r2SCAN+U shifted to the HSE06 gap run on Mn2Si2O7 in C2/m finished: refractive index (589 nm, 32° from c) = 1.76, refractive index n at 51° from [100] (λ = 589 nm) = 2.00, refractive index for 589 nm light polarised parallel to the b-axis = 2.03
r2SCAN+U+rVV10 shifted to the HSE06 gap run on HgMn5Cl12 in #12 finished: refractive index at 589 nm normal to the ab plane = 1.85, refractive index for 589 nm light polarised parallel to the b-axis = 1.91, index of refraction along a at a wavelength of 589 nm = 1.91
r2SCAN+rVV10 shifted to the HSE06 gap run on C7H7BrN2O in #4 finished: index of refraction along a at a wavelength of 589 nm = 1.77, refractive index for 589 nm light polarised parallel to the b-axis = 1.81, refractive index at 589 nm normal to the ab plane = 1.93
r2SCAN shifted to the HSE06 gap run on Ca2TaN3 in #36 finished: index of refraction along a at a wavelength of 589 nm = 2.56, refractive index for 589 nm light polarised parallel to the b-axis = 2.56, index of refraction along c at a wavelength of 589 nm = 2.80
r2SCAN+rVV10 shifted to the HSE06 gap run on C12H21ClN2O in #2 finished: index of refraction at 589 nm along a principal axis tilted 19° from b = 1.59, refractive index (589 nm, 35° from c) = 1.76, refractive index n at 29° from [100] (λ = 589 nm) = 1.77
r2SCAN shifted to the HSE06 gap run on Mn4Si7 in #116 finished: RI at 589 nm (polarization ⊥ c) = 3.92, index of refraction along c at a wavelength of 589 nm = 5.35
r2SCAN+rVV10 shifted to the HSE06 gap run on CaNpBr6 in #12 finished: refractive index for 589 nm light polarised parallel to the b-axis = 1.91, refractive index n for 589 nm light polarised nearly normal to the b–c plane = 1.96, refractive index (589 nm, 8° from c) = 1.96
r2SCAN+U+rVV10 shifted to the HSE06 gap run on Rb2CoBr4 in #62 finished: index of refraction along a at a wavelength of 589 nm = 1.75, refractive index for 589 nm light polarised parallel to the b-axis = 1.75, index of refraction along c at a wavelength of 589 nm = 1.73
r2SCAN+rVV10 shifted to the HSE06 gap run on TlPdInCl6 in #149 finished: RI at 589 nm (polarization ⊥ c) = 2.02, index of refraction along c at a wavelength of 589 nm = 2.05
r2SCAN shifted to the HSE06 gap run on RbRuAsO6 in P312 finished: RI at 589 nm (polarization ⊥ c) = 2.75, index of refraction along c at a wavelength of 589 nm = 2.13
r2SCAN+U+rVV10 shifted to the HSE06 gap run on NaTlFe2Cl8 in #12 finished: refractive index n for 589 nm light polarised nearly normal to the b–c plane = 1.85, refractive index for 589 nm light polarised parallel to the b-axis = 1.88, refractive index (589 nm, 9° from c) = 1.93
r2SCAN+rVV10 shifted to the HSE06 gap run on C3H9ClN2O2 in #4 finished: refractive index at 589 nm normal to the ab plane = 1.57, index of refraction along a at a wavelength of 589 nm = 1.63, refractive index for 589 nm light polarised parallel to the b-axis = 1.64
r2SCAN shifted to the HSE06 gap run on MnPd3O8 in R-3m finished: RI at 589 nm (polarization ⊥ c) = 2.88, index of refraction along c at a wavelength of 589 nm = 2.81
r2SCAN+U+rVV10 shifted to the HSE06 gap run on Tl2SrMnCl6 in #148 finished: RI at 589 nm (polarization ⊥ c) = 1.91, index of refraction along c at a wavelength of 589 nm = 1.88
r2SCAN shifted to the HSE06 gap run on NaCaAlSi2O7 in P21 finished: refractive index for 589 nm light polarised parallel to the b-axis = 1.60, refractive index (589 nm, 15° from c) = 1.60, refractive index n at 17° from [100] (λ = 589 nm) = 1.61; vs lab value: NaCaAlSi2O7 (sodium melilite, P-421m): refractive index = 1.58 (at 589 nm, in the basal plane)
r2SCAN shifted to the HSE06 gap run on Na4Y3AsS8 in R-3m finished: RI at 589 nm (polarization ⊥ c) = 2.79, index of refraction along c at a wavelength of 589 nm = 2.48
r2SCAN+U shifted to the HSE06 gap run on CsFeTi2O6 in #15 finished: refractive index (589 nm, 28° from c) = 1.91, refractive index for 589 nm light polarised parallel to the b-axis = 2.02, refractive index n at 47° from [100] (λ = 589 nm) = 2.02
r2SCAN shifted to the HSE06 gap run on NaHP2O6 in #15 finished: refractive index for 589 nm light polarised parallel to the b-axis = 1.47, refractive index at 589 nm normal to the ab plane = 1.47, index of refraction along a at a wavelength of 589 nm = 1.53
r2SCAN+rVV10 shifted to the HSE06 gap run on Rb6SrBr8 in #148 finished: RI at 589 nm (polarization ⊥ c) = 1.66, index of refraction along c at a wavelength of 589 nm = 1.67
r2SCAN+rVV10 shifted to the HSE06 gap run on CaPtH2F8 in C2/m finished: refractive index for 589 nm light polarised parallel to the b-axis = 1.51, refractive index n at 6° from [100] (λ = 589 nm) = 1.54, principal refractive index at 589 nm (axis nearly normal to the ab plane) = 1.61
r2SCAN shifted to the HSE06 gap run on CsAsBrF3 in P-1 finished: refractive index n at 52° from [100] (λ = 589 nm) = 1.61, refractive index n at 38° from [100] (λ = 589 nm) = 1.76, index of refraction at 589 nm along a principal axis tilted 32° from b = 1.78
r2SCAN shifted to the HSE06 gap run on TlV2SbO8 in Pnma finished: index of refraction along a at a wavelength of 589 nm = 2.13, refractive index for 589 nm light polarised parallel to the b-axis = 2.07, index of refraction along c at a wavelength of 589 nm = 2.14
r2SCAN+rVV10 shifted to the HSE06 gap run on ordered Pb2AsS3I0.5Cl0.5 in #31 finished: index of refraction along a at a wavelength of 589 nm = 3.00, refractive index for 589 nm light polarised parallel to the b-axis = 3.12, index of refraction along c at a wavelength of 589 nm = 3.18
r2SCAN shifted to the HSE06 gap run on Sc3C2Br in #194 finished: RI at 589 nm (polarization ⊥ c) = 3.16, index of refraction along c at a wavelength of 589 nm = 3.81